Q: What does DD-PBE0 on HSE06 geometries give for a carbon-on-oxygen substitution adjacent to an yttrium-on-hafnium substitution in monoclinic hafnium dioxide [#14] (charge 0, spin 1/2, on the O site with 3 Hf at a mean 2.08 Å, about C1 symmetry, nucleus: O with 3 Hf at 2.04 to 2.13 Å, 2.71 Å from the atom with the most spin) (remark: the sign means little, as η is near 1)?
A: The electric quadrupole interaction constant eQV_zz/h of O-17 is -0.75 MHz.